Formula & Space group & Case & Method & Remark & Result \\
\hline
N on O's site in amorphous InGaZnO4 (cooled at 270 K/ps) & - & at an O site originally bonded to Ga at 1.90 Å, Ga at 2.04 Å, In at 2.12 Å, In at 2.30 Å & HSE06 & a learned potential made the glass; not checked against measurements, and a related check on crystals missed; a single hole may be bound too weakly; one site in one model & trap depth E_c − E_t (+/0) 0.24 eV; trap depth E_c − E_t (0/-) 0.92 eV; trap level E_t − E_v (+/0) 2.36 eV; trap level E_t − E_v (0/-) 1.68 eV \\
decomposition of surface-bound CH2CNHCH to surface-bound CH2CNHC and hydrogen adatom on Rh(111) & - & - & rev-vdW-DF2 & not checked against measurements & ΔE of reaction with adsorbates at infinite separation 0.12 eV \\
gas-phase dissociative electron attachment e⁻ + MeCpH → MeCp⁻ + H & - & parent molecule: 1-methylcyclopentadiene & PBE0-D3(BJ)//ωB97X-D3(BJ) & not checked against measurements & thermochemical threshold E_th(0 K) 1.71 eV \\
amorphous In-Ga-Zn-O (In:Ga:Zn = 2:1:1) & - & O atom (bonded to 2 In and 1 Ga; 2.99 Å from the defect) at an O vacancy (charge +2; the missing O was bonded to 3 In and 1 Zn; nearest metals In at 2.1 Å, In at 2.4 Å, Zn at 2.5 Å, In at 2.8 Å and Zn at 3.1 Å) & LAK on r2SCAN geometries & such values missed their lab check; a learned potential made the glass; includes a lasting rearrangement of the glass & ¹⁷O quadrupolar coupling constant C_Q 4.41 MHz \\
CoSi & P213 & off-center substitutional H at the Si site & RPBE + defect scattering theory & not checked against measurements; only the initial slope, as a whole at.% may add far less; may not be converged with the cell's size; it's magnetic in only some functionals & residual resistivity per atomic percent in the dilute limit 1010 μΩ cm per at.% \\
polar orthorhombic (Pca21) ZrO2 with Ge on 6.25% of the cation sites & - & stress-free, one quasi-random Zr30Ge2O64 cell, single domain, axis 1 the long one and 3 along the polarization as counted from fluorite & HSE06 & not checked against measurements & e33 -1.72 C m⁻²; e31 -2.64 C m⁻²; e32 -1.93 C m⁻²; e15 -0.51 C m⁻²; e24 0.92 C m⁻² \\
amorphous Si36N22C28H54 (SiCN:H, [H] = 39 at.%) & - & reaction Si-CH3 + HBr → Si-Br + CH4 of one molecule with one Si-CH3 bond, at one 1.87 Å bond picked as typical, with the attacked Si bonded to 1 H and 3 C, and the leaving C to 3 H and 1 Si at angles of 105°, 113° and 114° to the bond & rev-vdW-DF2 on r2SCAN+rVV10 geometries & barely checked against measurements; the glass is a bond-switching model; probably about 0.2 eV too low, to judge by coupled cluster on molecules; a higher saddle may lie on the way & energy of the activated complex relative to the free gas and the bare glass 0.94 eV; energy barrier relative to the most stable pre-reaction complex at the bond 1.03 eV \\
4H-SiC & P63mc & Y on C's site, on the 2a site with 4 Si neighbours at a mean 1.89 Å & DD-RSH-CAM & - & Y–C nearest-neighbour bond length for charge +5 2.47 Å; Y dopant offset from the lattice site at q = +5 1.03 Å; Y–C nearest-neighbour bond length for charge +4 2.46 Å; Y dopant offset from the lattice site at q = +4 1.02 Å; Y–Si nearest-neighbour bond length for charge +3 2.36 Å; Y dopant offset from the lattice site at q = +3 1.01 Å \\
H/Si(001)-(2×1) & - & reaction AsH3(g) + H* → AsH2* + H2(g) (exchange with a surface group; the two bonds swap partners) at a surface Si atom, 2.36 nm² cell & HSE06-D3(BJ)//r2SCAN+rVV10 & not checked against measurements & precursor-state adsorption energy before reaction (negative = bound) -0.34 eV; reaction energy ΔE, separated reactants → separated products -0.52 eV; E(adsorbed products) − E(separated reactants), before desorption -0.56 eV; desorption energy E_des (gaseous product) 0.04 eV \\
SnO2 (P42/mnm) with Br on 3.12% of the O sites (1.7×10²¹ cm⁻³) & - & periodic array of neutral dopants, at the undoped r2SCAN lattice, site symmetry m, no spin-orbit coupling & TASK on r2SCAN geometries & not checked against measurements; another form is close in energy, and other methods may prefer it & number of conduction-band electrons per donor 1 \\
bare monoclinic ZrO2(-111) & - & reaction Hf(NEtMe)4 → Hf(NEtMe)3* + NEtMe* (dissociative adsorption), 1.33 nm² cell & r2SCAN+rVV10 & crowded by its periodic images & zero-point correction to E_TS, with the separated reactants as the zero of energy 0.03 eV \\
bare Cu(111) & - & reaction [C4H9O3P]H* + Hf(OtBu)4 → [C4H9O3P]Hf(OtBu)3* + tBuOH (Hf(OtBu)4 = tetrakis(tert-butoxo)hafnium) at a full inhibitor layer of butylphosphonic acid (bound by BuPO3H2 → PC4H10O3* + ½ H2; 5.4 per nm²), less one molecule per cell,, 1.48 nm² cell, gas at 10 Pa & transition-state theory on rev-vdW-DF2//r2SCAN+rVV10 & not checked against measurements; a chelated product may be lower; a higher saddle may lie on the way; a product has no bond to the surface, and might desorb; an unconfirmed saddle; the reference layer relaxed to a lower form; the separated products may be too high; with estimated vibrations & base-10 logarithm of the per-site net rate in s⁻¹ at 150 °C, assuming no competing reactions -34.3; base-10 logarithm of the per-site net rate in s⁻¹ at 250 °C, assuming no competing reactions -28.6; base-10 logarithm of the per-site net rate in s⁻¹ at 350 °C, assuming no competing reactions -24.7 \\
Ir/Ir(111), single adatom at an A-type step with alternating Ir and Mg edge atoms & - & - & r2SCAN+rVV10 & this method missed its lab check on metal adatoms; the adatom is metastable, as it's lower once it enters or rearranges the surface; the added element's arrangement is assumed & adsorption energy at the step foot, relative to the free atom (negative = bound) -7.016 eV \\
clean NiSi(010) (Pnma setting, b the shortest axis) & - & N atom (bonded to 2 C and Si, and to Si of the surface) of intact adsorbed SiH3(NiPr2), coverage 0.89 per nm² & PBEsol ΔSCF on r2SCAN+rVV10 geometries & not checked against measurements; the thin slab distorts; the surface is metastable, as it has a lower form & N 1s binding energy shift relative to N bonded to 2 C and Si in gas-phase SiH3(NiPr2), with the work function of the adsorbate-free surface added 0.38 eV \\
gas-phase dissociative ionization e⁻ + Me-amd → CH3NC(CH3)NCH2 + H⁺ + 2 e⁻ & - & parent molecule: the neutral radical of the N,N'-dimethylacetamidinato ligand & CCSD(T)//ωB97X-D3(BJ) & not checked against measurements & thermochemical threshold E_th(0 K) 15.27 eV \\
the gas-phase dissociation BMeBr⁺ → BMe⁺ + Br & - & - & ωB97M-V//ωB97X-D3(BJ) & not checked against measurements & E_diss at 0 K 5.42 eV \\
zinc blende AlN with Zn on 4.17% of the cation sites and Hf on 4.17% of the cation sites & - & stress-free, one quasi-random Al44Zn2Hf2N48 cell & r2SCAN+rVV10 & - & V/N_cation 21.27 Å^3 \\
78.6° [110] (0 0 1)/(-7 7 2) asymmetric tilt grain boundary in CsCl-type NiAl & - & - & r2SCAN & - & area-normalized excess volume 0.33 Å; closest Al-Al approach 2.52 Å; minimum Al-Ni internuclear distance 2.26 Å; closest Ni-Ni approach 2.34 Å \\
the coincidence interface of Ir(111) with TiN(001) & - & matched at 16:11 surface cells, rotated by 4.3°, TiN strained by 3.6% and 0.3% & r2SCAN & an idealized interface; the partner is strained, as a thick film wouldn't be; a lower structure may exist & lowest formation energy of an interfacial Ir vacancy (against bulk Ir) 1.14 eV; lowest formation energy of an interfacial Ir interstitial (against bulk Ir) 4.07 eV \\
the first transition state in the aqueous cleavage of the Ge-O bond of GeCl(OH)2-OGeH3 (a cluster model of GeO2) by OH⁻ & - & 3 further explicit waters, etchant at 1 mol/L, associative path; at this point: Ge-O forms and 2 H transfers & B3LYP-D4/C-PCM & - & Ge-O bond distance (bond to the leaving group) 1.789 Å; imaginary frequency magnitude 874 1/cm; d(Ge–O) of the forming bond 2.083 Å; entering group–reaction centre–leaving group angle 86 ° \\
β-N4Si3 & - & Zn_Si, charge -1, spin 1/2, about Cs symmetry, nucleus: Si with 4 N at 1.72 to 1.74 Å, 1.74 Å from the atom with the most spin, mean of 2 alike & HSE06 & the isotropic part lacks core polarization & ²⁹Si a_iso 28.7 MHz; axial component b of the ²⁹Si hyperfine tensor (A∥ = a + 2b) 0.34 MHz \\
gaseous n-Si4H10 & - & name: tetrasilane & B2GP-PLYP-D3(BJ)//ωB97X-D3(BJ) & - & IP_vert 9.68 eV; adiabatic ionization energy (AIE) 8.71 eV; adiabatic electron affinity (EA_a) 0.01 eV \\
amorphous InGaO_x (In/Ga = 1/2) & - & In atom (neighbours O at 2.12, 2.16, 2.16, 2.17, 2.24 and 2.29 Å; nearest metal Ga at 3.16 Å; 5.08 Å from the defect) at an O vacancy (charge +1; the missing O was bonded to 2 In and 2 Ga; nearest metals Ga at 1.7 Å, In at 2.0 Å, In at 2.4 Å, Ga at 2.5 Å and Ga at 3.4 Å) & LAK on r2SCAN geometries & a learned potential made the glass; this form is never the stable one in HSE06 & s-projected atomic spin population (PAW sphere) 0.003 electrons; p component of the local spin magnetization in the PAW sphere 0.002 electrons; d contribution to the atomic spin moment inside the PAW sphere 0.001 electrons \\
TiN(111) with a monolayer of O occupying the next N sites and an H:O ratio of 1:3 in that layer, versus amorphous SiO2 with 4.1 OH per nm² & - & initial uptake of tricarbonyl(trimethylenemethane)ruthenium after the inhibitor (dimethylamino)trimethylsilane (100 Pa; a layer with a one-molecule gap in each cell wherever it stays), precursor at 10 Pa & transition-state theory on rev-vdW-DF2//r2SCAN+rVV10 (no better than guessing on published processes) & this method missed its lab check on sticking probabilities; first steps on ideal surfaces, not a film's selectivity; one patch of a glass that a learned potential made; the reference surface relaxed to a lower form; the slab has a lower form; this approach missed its lab check on selectivity; uptake on SiO2 is rough; uptake on oxidised TiN is rough & orders of magnitude in uptake-rate ratio, oxidized TiN over SiO2, at 150 °C 4.0 \\